DFT results

DFT-PBEsol run on Ce2 S3 [Pnma, orthorhombic], (0 0 1)-oriented surface, 7.6 Å film finished: density of states N(E) averaged over approximately E_F ± 0.2 eV = 2.909 states/eV per atom, spin polarization near the Fermi level = 93.71 %, maximum atom-resolved spin moment = 0.866 Bohr magnetons
DFT-PBEsol run on Pt3Au [P4/mmm], (110) surface, 7.9 Å film finished: density of states N(E) averaged over approximately E_F ± 0.2 eV = 1.387 states/eV per atom
DFT-r2SCAN run on Ag6 Al1 In1 [R-3, rhombohedral], (11-20)-oriented surface, 3.8 Å film finished: density of states N(E) averaged over approximately E_F ± 0.2 eV = 0.405 states/eV per atom
r2SCAN+SOC run on Ti2GaC MAX phase, (11-20)-oriented surface, 4.6 Å film finished: density of states N(E) averaged over approximately E_F ± 0.2 eV = 0.677 states/eV per atom
DFT-HSE06 run on Co1 Cu5 Y6 [Immm, orthorhombic], (0 0 1)-oriented surface, 7.2 Å film (remark: doubtful) finished: density of states N(E) averaged over approximately E_F ± 0.2 eV = 0.680 states/eV per atom
DFT-HSE06 run on Ir3 Si2 [P-3m1, trigonal], (11-20)-oriented surface, 4.0 Å film finished: density of states N(E) averaged over approximately E_F ± 0.2 eV = 0.407 states/eV per atom
r2SCAN+rVV10 run on C2 Hf2 Ti1 [C2/m, monoclinic], (0 0 1)-oriented surface, 11.7 Å film finished: density of states N(E) averaged over approximately E_F ± 0.2 eV = 0.424 states/eV per atom
AM05 run on MgYGe [I4/mmm], (001) surface, 22.7 Å film finished: density of states N(E) averaged over approximately E_F ± 0.2 eV = 0.282 states/eV per atom
r2SCAN+SOC run on Cu2 Pd1 Pt1 [Fm-3m, cubic], (1 1 0)-oriented surface, 8.4 Å film (remark: doubtful) finished: density of states N(E) averaged over approximately E_F ± 0.2 eV = 1.143 states/eV per atom
DFT-PBEsol run on Cu1 Ru1 Zn2 [Fm-3m, cubic], (1 1 0)-oriented surface, 8.3 Å film (remark: doubtful: the average over energy may be far from the value at the Fermi level itself, and can even change the other way) finished: density of states N(E) averaged over approximately E_F ± 0.2 eV = 0.527 states/eV per atom
DFT-PBEsol run on Ag3 Au2 La4 [P-3m1, trigonal] finished: density of states N(E) averaged over approximately E_F ± 0.2 eV = 0.742 states/eV per atom, G_VRH = 18.21 GPa, Hill-averaged Young's modulus = 49.91 GPa, C11 = 108.0 GPa, C12 = 70.98 GPa, C13 = 42.26 GPa
r2SCAN+rVV10 run on C1 Cr2 Pd2 [R-3m, rhombohedral], (10-11)-oriented surface, 7.2 Å film (remark: doubtful: the run may have ended in a false, metastable or unconverged electronic or spin state) finished: density of states N(E) averaged over approximately E_F ± 0.2 eV = 0.760 states/eV per atom, spin polarization near the Fermi level = 45.57 %, maximum atom-resolved spin moment = 2.609 Bohr magnetons
DFT-PBEsol run on CrRu2 [Pnma], (100) surface, 10.3 Å film finished: density of states N(E) averaged over approximately E_F ± 0.2 eV = 1.064 states/eV per atom
DFT-r2SCAN run on C2 Ga2 Mn1 Mo3 [P3m1, trigonal], (11-20)-oriented surface, 4.5 Å film finished: density of states N(E) averaged over approximately E_F ± 0.2 eV = 0.440 states/eV per atom, spin polarization near the Fermi level = 3.04 %, maximum atom-resolved spin moment = 3.490 Bohr magnetons
DFT-PBEsol run on Ir1 La1 P2 Ru1 [P4/nmm, tetragonal], (1 0 0)-oriented surface, 6.3 Å film finished: density of states N(E) averaged over approximately E_F ± 0.2 eV = 0.846 states/eV per atom
HSE03 run on Pd3 Ta1 [P6_3/mmc, hexagonal] finished: density of states N(E) averaged over approximately E_F ± 0.2 eV = 0.413 states/eV per atom
optB86b-vdW run on CeSi2 [I41/amd] finished: density of states N(E) averaged over approximately E_F ± 0.2 eV = 1.734 states/eV per atom
DFT-r2SCAN run on Ga2 Ni4 Sr1 Y2 [C2/m, monoclinic], (0 1 0)-oriented surface, 6.1 Å film finished: density of states N(E) averaged over approximately E_F ± 0.2 eV = 0.779 states/eV per atom
DFT-PBEsol run on C54 TiGe2 [Fddd, orthorhombic], (1 1 0)-oriented surface, 4.3 Å film finished: density of states N(E) averaged over approximately E_F ± 0.2 eV = 0.525 states/eV per atom
vdW-DF-C09 run on Hf2Ni3Cu4 [C2/m], (001) surface, 12.0 Å film finished: density of states N(E) averaged over approximately E_F ± 0.2 eV = 0.515 states/eV per atom
optB88-vdW run on Nb3 Rh1 [Fm-3m, cubic], (1 1 0)-oriented surface, 9.0 Å film finished: density of states N(E) averaged over approximately E_F ± 0.2 eV = 0.913 states/eV per atom
DFT-PBEsol run on Hf2NbAl [Cmcm], (010) surface, 14.8 Å film finished: density of states N(E) averaged over approximately E_F ± 0.2 eV = 1.053 states/eV per atom
DFT-PBEsol run on Al4 Co1 Ni2 Pt1 [P4mm, tetragonal] finished: density of states N(E) averaged over approximately E_F ± 0.2 eV = 0.424 states/eV per atom, spin polarization near the Fermi level = 12.20 %, G_VRH = 66.44 GPa, Hill-averaged Young's modulus = 177.8 GPa, C11 = 215.6 GPa, C12 = 161.0 GPa
DFT-r2SCAN run on Ca5Ag [P4/mmm], (110) surface, 10.7 Å film (remark: doubtful) finished: density of states N(E) averaged over approximately E_F ± 0.2 eV = 1.099 states/eV per atom
DFT-HSE06 run on La4 Sc1 [I4/mmm, tetragonal] finished: density of states N(E) averaged over approximately E_F ± 0.2 eV = 1.060 states/eV per atom
DFT-r2SCAN run on Mn1 Rh3 Sc2 [Cmmm, orthorhombic], (1 0 0)-oriented surface, 8.7 Å film finished: density of states N(E) averaged over approximately E_F ± 0.2 eV = 0.495 states/eV per atom, spin polarization near the Fermi level = -14.89 %, maximum atom-resolved spin moment = 4.341 Bohr magnetons
DFT-HSE06 run on Pd1 Rh4 Ta5 [P4/mmm, tetragonal], (1 0 1)-oriented surface, 5.6 Å film (remark: doubtful) finished: density of states N(E) averaged over approximately E_F ± 0.2 eV = 0.631 states/eV per atom
DFT-HSE06 run on Ta5 W4 [I4/mmm, tetragonal], (1 1 0)-oriented surface, 13.7 Å film finished: density of states N(E) averaged over approximately E_F ± 0.2 eV = 0.675 states/eV per atom
DFT-PBEsol run on Al5 Cu2 Ni3 [Cmmm, orthorhombic], (1 0 0)-oriented surface, 4.1 Å film finished: density of states N(E) averaged over approximately E_F ± 0.2 eV = 0.405 states/eV per atom
rVV10 run on Ag2 Br6 Tc1 [R-3, rhombohedral] finished: density of states N(E) averaged over approximately E_F ± 0.2 eV = 1.072 states/eV per atom, G_VRH = 10.56 GPa, Hill-averaged Young's modulus = 27.98 GPa, C11 = 50.27 GPa, C12 = 28.61 GPa, C13 = 15.19 GPa
rMS-RPBEl run on Au2 Ga1 Sb1 [I-42d, tetragonal] finished: density of states N(E) averaged over approximately E_F ± 0.2 eV = 0.392 states/eV per atom
DFT-HSE06 run on Al1 Ti5 Zn2 [I4/mmm, tetragonal], (1 0 0)-oriented surface, 5.9 Å film finished: density of states N(E) averaged over approximately E_F ± 0.2 eV = 0.744 states/eV per atom